First-principles data

- Zr₂Ru₄PbSn in P4/mmm, #123, (112)-oriented surface: DFT-r2SCAN surface energy 1.93 J/m²
- PdHfTi₂S₆ in R3̄, #148, (101̄7)-oriented surface: DFT-r2SCAN surface energy 0.50 J/m²